Simulation summary

compound; system; functional; remark; gain of s electrons in the atom's sphere (relative to the same atom without the defect)
amorphous In-Ga-Zn oxide (In:Ga:Zn = 5:1:3); "In atom (with a share of the trapped electrons; neighbours O at 2.16, 2.17 and 2.57 Å; H at 1.74 Å; nearest metal In at 2.76 Å; 1.53 Å from the defect) at an O vacancy with one H 2.4 Å away (charge -1; as H on metal; the missing O was bonded to 2 In, 1 Ga and 1 Zn; the metals nearest to the vacant site are In at 1.5 Å, In at 1.8 Å, Zn at 2.6 Å, Ga at 2.9 Å and Zn at 3.7 Å)"; DFT (r2SCAN); "a learned potential made the glass; it may ionize in a larger cell; metals trap two of the electrons, and in HSE06 such forms are almost never as stable as charge +1"; 0.18
amorphous Ga₂O₃; "Ga atom (with a share of the trapped electrons; neighbours O at 1.89, 1.92 and 1.98 Å; nearest metal Ga at 2.50 Å; 4.75 Å from the defect) at interstitial H (charge -1; as a hydroxyl; nearest metals Ga at 2.4 Å, Ga at 2.4 Å, Ga at 2.9 Å, Ga at 3.3 Å and Ga at 3.4 Å)"; DFT (r2SCAN); "a learned potential made the glass; metals trap two of the electrons; includes a lasting rearrangement of the glass"; 0.17
amorphous multicomponent oxide with In, Ga and Zn cations in a mole ratio of 1:1:4; "Zn atom (with a share of the trapped electrons; neighbours O at 1.87, 2.00 and 2.49 Å; nearest metal Zn at 2.48 Å; 1.58 Å from the defect) at an O vacancy with one H 3.8 Å away (charge -1; as H on metal; the missing O was bonded to 1 In, 1 Ga and 2 Zn; the metals nearest to the vacant site are Zn at 1.6 Å, In at 1.6 Å, Zn at 2.1 Å, Zn at 2.4 Å and Ga at 2.9 Å)"; DFT (r2SCAN); "a learned potential made the glass; it may ionize in a larger cell; metals trap two of the electrons, and in HSE06 such forms are almost never as stable as charge +1"; 0.08
amorphous In-Ga-Zn oxide (In:Ga:Zn = 3:1:1); "In atom (with a share of the trapped electrons; neighbours O at 2.10, 2.16, 2.21, 2.32 and 2.43 Å; nearest metal In at 2.93 Å; 2.58 Å from the defect) at interstitial H (charge -1; as a hydroxyl; nearest metals Ga at 2.5 Å, In at 2.6 Å, In at 2.6 Å, Ga at 2.6 Å and In at 3.1 Å)"; DFT (r2SCAN); "a learned potential made the glass; metals trap two of the electrons, and in HSE06 such forms are almost never as stable as charge +1"; 0.07